DFT results

Task: estimate the HSE result for the (100) surface of monoclinic CaYAgS3 (space group P21/m, No. 11) (t_film = 7.3 Å).
Answer: valence band maximum below the vacuum level 5.47 eV

Task: estimate the r²SCAN result for a neutral vacant In site (next to 1 Ga, 4 In and 7 Mg) in triclinic ordered Mg2In2.5Ga0.5 (space group P-1, No. 2) (pure-element reservoirs, 30-atom supercell).
Answer: formation enthalpy 0.62 eV

Q: What does HSE give for a neutral vacant Be site (site 2 of 3) in tetragonal Be12Au (space group I4/mmm, No. 139) (52-site supercell)?
A: The density of states within about 0.4 eV of the Fermi energy is 0.175 states/eV per atom.

Task: estimate the r²SCAN result for Ta replacing vanadium in tetragonal Mg2VNi9 (space group P4/mmm, No. 123) (site fraction 1/4).
Answer: lattice constant a 3.583 Å, unit cell dimension c 10.75 Å, average distance from the impurity site to the 12 nearest atoms 2.533 Å and atomic volume change ΔΩ/Ω0 0.913 %

Task: estimate the PET-OMat-S+D3(BJ) (machine-learned potential) result for Cd replacing In in cubic Cs2KInCl6 (space group Fm-3m, No. 225) (site fraction 1/4).
Answer: substitution energy E_sub 1.77 eV

Q: What does optB86b-vdW give for a two-dimensional crystal of monoclinic BiTeSe4 (space group P2/m, No. 10) (1 ML)?
A: The vacuum work function is 5.79 eV.

Q: What does PBEsol+U give for Bi replacing Ge in tetragonal Li2VGeO5 (space group P4/nmm, No. 129) (site fraction 1/4)?
A: The total magnetization of the cell is 3.001 μ_B and the maximum local spin moment is 0.805 μ_B.

Task: estimate the GGA-PBEsol result for Ag substituting for Mn in Li2MnSnSe4 (space group I-4) (1 in 4) (remark: doubtful: the moment doesn't fit the electron count, so bands are partly filled on this k-mesh).
Answer: total magnetization of the cell 4.375 μ_B and maximum local spin moment 4.041 μ_B

Task: estimate the r²SCAN result for monoclinic Zn2SnSe2S2 (space group P2, No. 3).
Answer: calculated energy band gap 1.09 eV

Task: estimate the GGA-PBEsol result for Sn replacing In in orthorhombic Pd8In2Bi (space group Cmmm, No. 65) (site fraction 1/6).
Answer: substitution energy E_sub -0.35 eV

Task: estimate the SOGGA result for the (11-20) surface of trigonal Mg2CdHgTe4 (space group P3m1, No. 156) (t_film = 4.6 Å) (remark: doubtful: it includes the strain energy of another functional's geometry).
Answer: surface formation energy 0.25 J/m^2

Q: What does LDA give for the (010) surface of monoclinic CoAl2Si2 (space group C2/m, No. 12) (t_film = 3.7 Å) (remark: doubtful: it includes the strain energy of another functional's geometry)?
A: The surface formation energy is 1.67 J/m^2.

Task: estimate the BEEF-vdW result for a neutral Au antisite on the Ga site (site 2 of 3) in tetragonal La2IrAu3Ga4 (space group P-4m2, No. 115) (pure-element reservoirs, 30-atom supercell) (remark: doubtful: it includes the strain energy of another functional's geometry).
Answer: formation enthalpy 0.52 eV

Q: What does HSE give for a neutral vacant La site (9-fold site) in tetragonal La8Sn5P (space group I-4, No. 82) (pure-element reservoirs, 28-atom supercell) (remark: doubtful: it includes the strain energy of another functional's geometry)?
A: The formation enthalpy is 2.61 eV.

Q: What does LDA give for Sc2AsPO6 (space group R3m)?
A: The orientationally averaged effective hole mass (harmonic average) is 3.784 mₑ, the Hill-averaged shear modulus GH is 30.11 GPa, the Young's modulus E in the Hill approximation is 81.99 GPa, the elastic stiffness coefficient c11 is 198.8 GPa, the elastic stiffness coefficient c12 is 129.3 GPa and the elastic stiffness coefficient c13 is 66.47 GPa.

Task: estimate the HSE result for the (100) surface of orthorhombic ZrNb2C2 (space group Immm, No. 71) (t_film = 9.7 Å).
Answer: vacuum work function 3.38 eV

Task: estimate the r²SCAN+D3(BJ) result for Mo2SSeTe2 (space group Cm).
Answer: ΔEf -0.59 eV per atom

Task: estimate the optB88-vdW result for the (100) surface of tetragonal LaAu2GaSn (space group P4/nmm, No. 129) (t_film = 6.8 Å) (remark: doubtful: it includes the strain energy of another functional's geometry).
Answer: surface formation energy 1.07 J/m^2

Q: What does GGA-PBEsol give for tetragonal Ru4RhAl5 (space group P4/m, No. 83)?
A: The ΔEf is -0.74 eV per atom.

When ZnSe (F-43m) is measured, the band gap is 2.8 eV (bulk).
Q: What does vdW-DF-cx give for zinc-blende ZnSe (space group F-43m, No. 216)?
A: The calculated max. energy gap near EF is 1.324 eV and the calculated gap between the highest occupied and lowest unoccupied levels is 1.324 eV.

Q: What does GGA-PBEsol give for the (010) surface of monoclinic KNO2 (space group P21/c, No. 14) (t_film = 4.8 Å)?
A: The calculated energy band gap is 2.65 eV.

Q: What does r²SCAN+rVV10 give for trigonal CrSCl (space group P3m1, No. 156)?
A: The net magnetic moment μ is 1.00 μ_B/atom.

Task: estimate the GGA-PBEsol result for a neutral Ti antisite on the Al site in monoclinic Ti5AlSb2 (space group C2/c, No. 15) (32-site supercell).
Answer: density of states within about 0.4 eV of the Fermi energy 1.058 states/eV per atom

Task: estimate the GGA-PBEsol result for the neutral N interstitial in tetragonal Ca2ScPd4Ge3 (space group P-4m2, No. 115) (pure-element reservoirs, 30-atom supercell) (remark: doubtful: a reported test of magnetic order or of stability may not show what is said of it).
Answer: formation enthalpy -0.14 eV

Q: What does r²SCAN give for tetragonal Y2Ni2Sn (space group P4/mbm, No. 127)?
A: The ΔEf is -0.60 eV per atom.

Task: estimate the GGA-PBEsol result for a neutral vacant N site (site 3 of 3) in triclinic In2NAs (space group P1, No. 1) (pure-element reservoirs, 24-atom supercell).
Answer: formation enthalpy 0.29 eV

Task: estimate the HISS result for the (001) surface of orthorhombic Nb6Mo5Ru (space group Immm, No. 71) (t_film = 13.5 Å).
Answer: vacuum work function 4.61 eV

Task: estimate the vdW-DF2 result for trigonal AuCu3Sn4 (space group P-3m1, No. 164).
Answer: density of states within about 0.4 eV of the Fermi energy 0.356 states/eV per atom

Q: What does r²SCAN give for the (110) surface of tetragonal MgY2 (space group P4/mmm, No. 123) (t_film = 7.8 Å)?
A: The surface formation energy is 1.01 J/m^2.

Task: estimate the HSE result for vanadium replacing W in rhombohedral WSi4C5 (space group R3m, No. 160) (site fraction 1/4) (remark: doubtful: it includes the strain energy of another functional's geometry).
Answer: substitution energy E_sub -1.50 eV

Q: What does HSE give for N replacing O (next to 2 U) in cubic K4BaU3O12 (space group Im-3m, No. 229) (site fraction 1/24)?
A: The calculated max. energy gap near EF is 1.562 eV, the calculated gap between the highest occupied and lowest unoccupied levels is 1.500 eV, the total magnetization of the cell is 1 μ_B and the maximum local spin moment is 0.566 μ_B.

Q: What does HSE give for tetragonal Hg3STe2 (space group I-4m2, No. 119)?
A: The calculated energy band gap is 0.00 eV.